[DFT-PBEsol] Rh4CuAl5 (space group P4/mmm), +2.4% biaxial strain in the (001) plane: strain energy E_s = 14.31 meV per atom, mean biaxial stress (tension positive) = 6.987 GPa
[MACE-MPA-0 (machine-learned potential)] RuCo5Cu2 (space group Immm), +4.5% shear strain between [001] and [100]: strain energy E_s = 9.106 meV per atom, σ_shear = 5.565 GPa
[SevenNet-l3i5 (machine-learned potential)] Mn3AlB4 (space group Pmmm), +2% biaxial strain in the (001) plane, other dimensions held (remark: doubtful: it relaxed to a cell whose proportions differ from the given one's by over 8%): strain energy E_s = 10.03 meV per atom, mean biaxial stress (tension positive) = 8.935 GPa
[PET-OMat-S (machine-learned potential)] silver gallium oxide (space group Pna21), +5.4% shear strain between [001] and [010]: strain energy E_s = 2.585 meV per atom, σ_shear = 1.117 GPa
[PET-OMat-S (machine-learned potential)] Ag3Cu4 (space group I4/mmm), -2% biaxial strain in the (001) plane: strain energy E_s = 1.545 meV per atom, mean biaxial stress (tension positive) = -0.865 GPa
[rigid-ion Morse (force field)] layered lithium chromium oxide, +0.8% uniaxial strain along [0001] (remark: not the ground state): strain energy E_s = 0.295 meV per atom, uniaxial stress (tension positive) = 1.342 GPa
[PET-MAD-S 1.6 (machine-learned potential)] ScWMo4 (space group C2/m), +2% uniaxial strain along [001]: strain energy E_s = 4.991 meV per atom, uniaxial stress (tension positive) = 4.922 GPa
[MACE-MPA-0 (machine-learned potential)] BaAgBi (space group P63/mmc), -1.5% biaxial strain in the (11-20) plane: strain energy E_s = 2.765 meV per atom, mean biaxial stress (tension positive) = -0.904 GPa
[EAM (force field)] Au7Ni2 (space group P-31m), -0.5% uniaxial strain along [1-100]: strain energy E_s = 0.125 meV per atom, uniaxial stress (tension positive) = -0.508 GPa
[DFT-PBEsol] NpNi2Ge2 (space group P4/mmm), +1.5% uniaxial strain along [001], other dimensions held (remark: doubtful: the reference from which the result counts may be unsound): strain energy E_s = 1.018 meV per atom
[PET-OMat-S (machine-learned potential)] elpasolite Cs2NaYbCl6, +2.4% biaxial strain in the (001) plane, other dimensions held: strain energy E_s = 4.217 meV per atom, mean biaxial stress (tension positive) = 0.823 GPa
[DFT (r2SCAN)] rubidium orthosilicate (space group P-1), -3% uniaxial strain along [100]: strain energy E_s = 1.844 meV per atom, uniaxial stress (tension positive) = -0.948 GPa